First-principles data

r²SCAN+rVV10 predicts that a 5-atom Co cluster adsorbed on Si(111) whose top Si atoms each carry one CH₃ (remark: this method missed its lab check; reactions weren't searched for, so a lower one may exist) has an energy of a form that breaks surface bonds, relative to the lowest intact form of -2.57 eV. r²SCAN+rVV10 predicts that W cluster with 4 atoms on Cu(111) (remark: this method missed its lab check; reactions weren't searched for, so a lower one may exist) has an energy of a form that breaks surface bonds, relative to the lowest intact form of -0.76 eV. r²SCAN+rVV10 gives a 2-atom Ta cluster on α-cristobalite SiO2(101) with 4.9 single silanols per nm² (remark: this method missed its lab check; reactions weren't searched for, so a lower one may exist) an energy of a form that breaks surface bonds, relative to the lowest intact form of -5.06 eV. r²SCAN+rVV10 gives Ir_5 on clean NiAl(110) (remark: this method missed its lab check; reactions weren't searched for, so a lower one may exist) an energy of a form that breaks surface bonds, relative to the lowest intact form of -1.14 eV. r²SCAN+rVV10 gives an adsorbed iridium cluster of 6 atoms on clean α-MoO₃(010) (remark: this method missed its lab check; reactions weren't searched for, so a lower one may exist) an energy of a form that breaks surface bonds, relative to the lowest intact form of -0.02 eV. r²SCAN+rVV10 gives a 5-atom Mo cluster on monolayer 1T-SnS2 (remark: this method missed its lab check; reactions weren't searched for, so a lower one may exist) an energy of a form that breaks surface bonds, relative to the lowest intact form of -7.44 eV. r²SCAN+rVV10 predicts that a supported Rh_3 cluster on 1L PtSe₂ (1T polytype) (remark: this method missed its lab check; reactions weren't searched for, so a lower one may exist) has an energy of a form that breaks surface bonds, relative to the lowest intact form of -2.66 eV. r²SCAN+rVV10 gives rhodium cluster (n = 2) on a monolayer WS₂ support (remark: this method missed its lab check; reactions weren't searched for, so a lower one may exist) an energy of a form that breaks surface bonds, relative to the lowest intact form of -0.01 eV. r²SCAN+rVV10 predicts that ZnO(101̄0)-supported W_6 (clean surface, wurtzite phase) (remark: this method missed its lab check; reactions weren't searched for, so a lower one may exist) has an energy of a form that breaks surface bonds, relative to the lowest intact form of -2.44 eV. r²SCAN+rVV10 gives tungsten cluster (n = 6) on a monolayer MoTe₂ support (remark: this method missed its lab check; reactions weren't searched for, so a lower one may exist) an energy of a form that breaks surface bonds, relative to the lowest intact form of -4.15 eV. r²SCAN+rVV10 predicts that a 3-atom Mo cluster on bare C54-TiSi2(001) (remark: the thin slab distorts; the surface is metastable, as it has a lower form; this method missed its lab check; reactions weren't searched for, so a lower one may exist) has an energy of a form that breaks surface bonds, relative to the lowest intact form of -2.38 eV. r²SCAN+rVV10 predicts that a 2-atom In cluster on bare NiSi(010), in the setting Pnma, whose b is the shortest axis (remark: the thin slab distorts; the surface is metastable, as it has a lower form; this method missed its lab check; reactions weren't searched for, so a lower one may exist) has an energy of a form that breaks surface bonds, relative to the lowest intact form of 0.00 eV. r²SCAN+rVV10 predicts that a 2-atom W cluster on TiN(111), with a full layer of NH in the places of the next N (remark: an idealized termination; this method missed its lab check; reactions weren't searched for, so a lower one may exist) has an energy of a form that breaks surface bonds, relative to the lowest intact form of -1.29 eV. r²SCAN+rVV10 gives a 2-atom Ti cluster on monolayer MoS2 (remark: this method missed its lab check; reactions weren't searched for, so a lower one may exist) an energy of a form that breaks surface bonds, relative to the lowest intact form of -2.65 eV. DFT (PBEsol) predicts that W cluster with 5 atoms on Rh(111) (remark: the same calculation in r2SCAN+rVV10 missed its lab check; reactions weren't searched for, so a lower one may exist) has an energy of a form that breaks surface bonds, relative to the lowest intact form of -1.09 eV. DFT (PBEsol) predicts that a 6-atom Ru cluster on bare tetragonal W2N(001), of the β-Mo2N type (remark: the surface is metastable, as it has a lower form; the same calculation in r2SCAN+rVV10 missed its lab check; reactions weren't searched for, so a lower one may exist) has an energy of a form that breaks surface bonds, relative to the lowest intact form of -2.18 eV. r²SCAN+rVV10 gives a 3-atom Cu cluster on β-Si3N4(0001) with 6.0 Si-H and 6.0 NH per nm² (remark: this method missed its lab check; reactions weren't searched for, so a lower one may exist) an energy of a form that breaks surface bonds, relative to the lowest intact form of -0.49 eV. r²SCAN+rVV10 predicts that a 4-atom platinum cluster on oxygen-covered Ru(0001) (1/4 monolayer, hcp hollows, 2×2) (remark: the slab's magnetism may be an artefact; this method missed its lab check; reactions weren't searched for, so a lower one may exist) has an energy of a form that breaks surface bonds, relative to the lowest intact form of -0.20 eV. r²SCAN+rVV10 predicts that a supported W_5 cluster on 1L HfS₂ (1T polytype) (remark: this method missed its lab check; reactions weren't searched for, so a lower one may exist) has an energy of a form that breaks surface bonds, relative to the lowest intact form of -2.01 eV. r²SCAN+rVV10 predicts that Al_6 on clean InP(110) (remark: this method missed its lab check; reactions weren't searched for, so a lower one may exist) has an energy of a form that breaks surface bonds, relative to the lowest intact form of -0.28 eV. DFT (PBEsol) gives a 3-atom W cluster on θ-TaN(0001), with a full layer of NH in the places of the next N (remark: an idealized termination; the same calculation in r2SCAN+rVV10 missed its lab check; reactions weren't searched for, so a lower one may exist) an energy of a form that breaks surface bonds, relative to the lowest intact form of -1.46 eV. r²SCAN+rVV10 predicts that a 4-atom Ru cluster on bare GaN(10-10) (remark: this method missed its lab check; reactions weren't searched for, so a lower one may exist) has an energy of a form that breaks surface bonds, relative to the lowest intact form of 0.03 eV. r²SCAN+rVV10 predicts that a 3-atom Ir cluster on the bare m-HfO₂(1̄11) surface (remark: this method missed its lab check; reactions weren't searched for, so a lower one may exist) has an energy of a form that breaks surface bonds, relative to the lowest intact form of -0.39 eV. r²SCAN+rVV10 gives W cluster with 5 atoms on Al(111) (remark: this method missed its lab check; reactions weren't searched for, so a lower one may exist) an energy of a form that breaks surface bonds, relative to the lowest intact form of -4.64 eV. r²SCAN+rVV10 predicts that rhenium cluster (n = 3) on a monolayer WSe₂ support (remark: this method missed its lab check; reactions weren't searched for, so a lower one may exist) has an energy of a form that breaks surface bonds, relative to the lowest intact form of -3.11 eV. r²SCAN+rVV10 gives a 5-atom Cu cluster on Ge(100)-(2×1):H with one H on each dimer atom (remark: this method missed its lab check; reactions weren't searched for, so a lower one may exist) an energy of a form that breaks surface bonds, relative to the lowest intact form of -1.57 eV. DFT (PBEsol) predicts that Co_3 on clean RuO₂(110) (remark: the slab's magnetism may be an artefact; the same calculation in r2SCAN+rVV10 missed its lab check; reactions weren't searched for, so a lower one may exist) has an energy of a form that breaks surface bonds, relative to the lowest intact form of -0.21 eV. r²SCAN+rVV10 predicts that Ti_5 on clean TiC(100) (remark: this method missed its lab check; reactions weren't searched for, so a lower one may exist) has an energy of a form that breaks surface bonds, relative to the lowest intact form of -0.31 eV.